| crystal | symmetry | case | functional | result |
|---|---|---|---|---|
| calcium platinum zinc phosphide Ca2Pt7ZnP3 | I-4m2 | neutral phosphorus vacancy (4-fold site), simulation box of 26 atoms | DFT-PBEsol | DOS within ~0.4 eV of EF 0.347 states/eV per atom |
| ytterbium osmium silicide YbOs2Si2 | I4/mmm | gallium replacing silicon, substitution level 1/10 | DFT (r2SCAN) | DOS within ~0.4 eV of EF 0.446 states/eV per atom |
| tantalum niobium molybdenum carbide Ta2Nb4MoC7 | R-3m | tin replacing tantalum, doped with 25% tin | DFT (r2SCAN) | DOS within ~0.4 eV of EF 0.338 states/eV per atom |
| Y2AgCu4Ga3 intermetallic | C222 | - | TM | DOS within ~0.4 eV of EF 0.539 states/eV per atom |
| H-phase Ti2AlC | - | nitrogen replacing carbon, substitution level 1/8 | DFT-PBEsol | DOS within ~0.4 eV of EF 0.388 states/eV per atom |
| diiron silicide | P-3m1 | palladium replacing iron (next to 2 Fe and 6 Si), substitution level 1/24 | EV93 | DOS within ~0.4 eV of EF 0.587 states/eV per atom; electron spin polarization in an energy window around EF 27.83 %; net spin magnetic moment per cell 26.29 Bohr magnetons; largest single-site spin moment (m_max) 2.677 Bohr magnetons |
| Ti4CoAg intermetallic | P4/mmm | - | DFT (r2SCAN) | DOS within ~0.4 eV of EF 0.641 states/eV per atom; electron spin polarization in an energy window around EF 6.46 %; largest single-site spin moment (m_max) 1.171 Bohr magnetons |
| niobium platinum oxide Nb5Pt3O | P63/mcm | neutral platinum antisite on the niobium site (8-fold site), simulation box of 36 atoms | DFT (LDA) | DOS within ~0.4 eV of EF 0.680 states/eV per atom |